Calculated properties

| crystal | space group | case | theory | result |
|---|---|---|---|---|
| ordered Sn₀.₅Ge₀.₅ | #8 | P-on-Ge substitution (PGe) (next to 2 Ge and 2 Sn), 1 in 18 | DFT-PBEsol | average DOS within approximately ±0.4 eV of the Fermi level 0.155 states/eV per atom |
| Hf₅NbB₄ | #83 | - | DFT-r2SCAN | average DOS within approximately ±0.4 eV of the Fermi level 0.705 states/eV per atom; mixing energy relative to Nb₃B₂ and Hf₃B₂ in the P4/mbm structure -11.05 meV atom⁻¹ |
| ZrTaV₂Ge₂ | #99 | Ti-on-Zr substitution (Ti_Zr), 1 in 4 | DFT-HSE06 | average DOS within approximately ±0.4 eV of the Fermi level 0.315 states/eV per atom |
| Ag₃Cu₂ | #166 | neutral missing Ag atom (VAg) (next to 9 Ag and 3 Cu), 35-atom cell | vdW-DF3-opt2 | average DOS within approximately ±0.4 eV of the Fermi level 0.285 states/eV per atom |